crystal; symmetry; theory; result
cubic NbCo₄Rh; F4̄3m, cubic; DFT (r2SCAN); "first-neighbor distance r(Co–Co) 2.36 Å; nearest-neighbour Co–Rh distance 2.77 Å; nearest-neighbour Nb–Co distance 2.77 Å"
tetragonal La₂Ni₄AuSn₃; P4̄m2, tetragonal; DFT (r2SCAN); "nearest-neighbour Ni–Sn distance 2.51 Å; nearest-neighbour Ni–Au distance 2.57 Å; nearest-neighbour La–Ni distance 3.34 Å"
tetragonal NiRh₄ZnAl₂; P4/mmm, tetragonal; DFT (r2SCAN); "nearest-neighbour Ni–Rh distance 2.56 Å; nearest-neighbour Rh–Al distance 2.56 Å; nearest-neighbour Rh–Zn distance 2.58 Å"
Ca2TeSe; R-3m; r²SCAN+rVV10; "nearest-neighbour Ca–Se distance 3.00 Å; nearest-neighbour Ca–Te distance 3.13 Å"
hexagonal MnPdCu₆; P6̄m2, hexagonal; DFT (r2SCAN); "first-neighbor distance r(Cu–Cu) 2.55 Å; nearest-neighbour Mn–Cu distance 2.60 Å; nearest-neighbour Pd–Cu distance 2.60 Å"
RbKSn2Bi2; P3m1; r²SCAN+rVV10; "nearest-neighbour Sn–Bi distance 2.99 Å; nearest-neighbour K–Bi distance 3.59 Å; nearest-neighbour Rb–Bi distance 3.71 Å"
monoclinic PdCrO₄; C2/c, monoclinic; DFT (r2SCAN); "nearest-neighbour Cr–O distance 1.65 Å; nearest-neighbour Pd–O distance 1.96 Å"
rhombohedral Sc₄Ag₂AuIn; R3̄m, rhombohedral; DFT (r2SCAN); "nearest-neighbour Sc–Au distance 2.83 Å; nearest-neighbour Sc–Ag distance 2.90 Å; nearest-neighbour Sc–In distance 3.03 Å"
rhombohedral C₁₂H₃₆GaI₃O₆S₆; R3̄, rhombohedral; r²SCAN+rVV10; "nearest-neighbour H–C distance 1.09 Å; nearest-neighbour O–S distance 1.55 Å; nearest-neighbour Ga–O distance 1.98 Å; nearest-neighbour H–I distance 2.81 Å"
triclinic C₁₁H₈ClN₅O₇; P1̄, triclinic; r²SCAN+rVV10; "nearest-neighbour H–N distance 1.01 Å; nearest-neighbour C–H distance 1.08 Å; nearest-neighbour O–N distance 1.23 Å; nearest-neighbour C–O distance 1.25 Å; nearest-neighbour C–N distance 1.34 Å; nearest-neighbour C–Cl distance 1.70 Å"
monoclinic AgSbSe₃; C2/m, monoclinic; r²SCAN+rVV10; "first-neighbor distance r(Se–Se) 2.32 Å; nearest-neighbour Ag–Se distance 2.64 Å; nearest-neighbour Sb–Se distance 2.73 Å"
monoclinic C₆H₁₄Cl₂CuN₆O₄; P2₁/c, monoclinic; r²SCAN+rVV10; "nearest-neighbour N–H distance 1.01 Å; nearest-neighbour C–H distance 1.09 Å; nearest-neighbour C–O distance 1.23 Å; nearest-neighbour C–N distance 1.33 Å; nearest-neighbour Cu–O distance 1.94 Å; nearest-neighbour H–Cl distance 2.26 Å"